DFT results

La₂O₂Te (I4/mmm), under biaxial strain of +1.5% in the (001) plane by HSE06@PBE → theoretical lowest direct band-gap energy E_dir 3.333 eV